First-principles data

formula & case & functional & remark & result \\
\hline
nitrogen-on-oxygen substitutional defect in amorphous indium-gallium-zinc oxide (In:Ga:Zn molar ratio of 5:1:3) & at an O site originally bonded to Zn at 1.90 Å, Zn at 2.10 Å, In at 2.11 Å, In at 2.15 Å, Fermi level at the conduction band minimum, against ½N2 and ½O2 & HISS & a learned potential made the glass; not checked against measurements, and a related check on crystals missed; a single hole may be bound too weakly; one site in one model & ΔE$_f$ (charge 0) 4.82 eV \\
amorphous oxide with a metal composition of In:Ga:Zn = 4:2:3 & O atom (bonded to 2 In and 1 Ga; 3.46 Å from the defect) at interstitial H (charge -1; as a hydroxyl; nearest metals Zn at 2.4 Å, Zn at 2.6 Å, Ga at 2.7 Å, In at 2.8 Å and In at 2.8 Å) & r2SCAN meta-GGA & not checked against measurements; a learned potential made the glass; metals trap two of the electrons, and in HSE06 such forms are almost never as stable as charge +1; without the cell's charged background, about 0.2 eV higher per unit of positive charge; with the core hole its sign may differ & initial-state O 1s core-level shift (CLS) from the mean O binding energy in the defect-free film 0.19 eV; defect-induced initial-state shift in the O 1s binding energy of the same atom -0.12 eV \\
O-transfer step from adsorbed CCO to the Ru(10-11) surface, CCO* → C2* + O* & - & optB88-vdW//rev-vdW-DF2 & not checked against measurements & ΔE$_{rxn}$ (species adsorbed separately) -0.07 eV \\
β-Si3N4(10-10) with 4.5 NH2 and 4.5 NH per nm² & band of the symmetric N-H stretch of hydrogen-bonded NH2 bonded to Si (6 modes per cell), 1.3 nm² cell & DFT (PBEsol) & - & d$_{avg}$ of the bonds involved in the stretching mode 1.032 angstrom \\
SbBr(g) + e⁻ → Sb⁻(g) + Br(g) & - & CCSD(T)//ωB97X-D3(BJ) & not checked against measurements & 0 K thermochemical threshold energy 1.49 eV \\
F-atom loss on electron ionization of gaseous CF$_3$CH$_2$CHF$_2$ (products: CF$_3$CH$_2$CHF⁺ + F + 2 e⁻) & parent molecule: 1,1,1,3,3-pentafluoropropane & r²SCAN-D4//ωB97X-D3(BJ) & - & 0 K thermochemical threshold energy 13.49 eV \\
a-InGaZnO$_4$ model prepared by cooling at 270 K/ps & O atom (bonded to 1 In and 2 Ga; 3.08 Å from the defect) at an O vacancy holding one H (charge -1; as H on metal; the missing O was bonded to 2 In and 2 Zn; nearest metals Zn at 1.8 Å, In at 2.1 Å, Zn at 2.1 Å, In at 2.4 Å and Ga at 3.3 Å) & LAK on r²SCAN geometries & such values missed their lab check; a learned potential made the glass; it may ionize in a larger cell; metals trap two of the electrons, and in HSE06 such forms are almost never as stable as charge +1 & electric quadrupole coupling constant C_Q of the O-17 nucleus 4.64 MHz \\
amorphous oxide with a metal composition of In:Ga:Zn = 1:1:4 & Zn atom (bonded to 4 O; 2.57 Å from the defect) at an O vacancy (charge +2; the missing O was bonded to 1 In and 3 Zn; nearest metals Zn at 2.0 Å, Zn at 2.3 Å, In at 2.4 Å, Zn at 2.6 Å and Zn at 3.3 Å) & r2SCAN meta-GGA & not checked against measurements; a learned potential made the glass; without the cell's charged background, about 0.2 eV higher per unit of positive charge; with the core hole its sign may differ & initial-state Zn 1s core-level shift (CLS) from the mean Zn binding energy in the defect-free film 0.07 eV; defect-induced initial-state shift in the Zn 1s binding energy of the same atom 0.59 eV \\